{"formula": "dehydrated amorphous SiO₂ with strained, exposed Si sites and 1.4 free OH/nm²", "case": "C atom (in C9H24N3Zr; bonded to 3 H and N; C-N 1.45 Å) of reacted Zr(NEtMe)4 (split into C9H24N3Zr (on O and Si) and C3H8N (on Si)), areal coverage of 0.69 per square nanometer", "xc": "PBEsol ΔSCF on r2SCAN+rVV10 geometries", "remark": "its lab check passed, but had no case like this; one small patch, and a learned potential made the glass; the surface is metastable, as it has a lower form; other products may be lower", "C 1s XPS binding energy referred to the vacuum level of the surface before adsorption and calibrated to a single measured peak [eV]": 290.07}